First-principles data

compound & space group & functional & result \\
\hline
C₁₆H₃₀Al₂N₂O₂ & P1̄ & r2SCAN+rVV10 & Al quadrupolar coupling magnitude 18.5 MHz; max. NQR freq. (Al) 5.03 MHz; O-site Vzz 12.4 ×10²¹ V/m²; asymmetry parameter η of the O EFG tensor 0.84; O quadrupolar coupling magnitude 7.70 MHz; max. NQR freq. (O) 2.09 MHz \\
Tl₃BiSc₂Se₆ & C2/m & r2SCAN+rVV10 & Sc quadrupolar coupling magnitude 1.05 MHz; max. NQR freq. (Sc) 0.221 MHz \\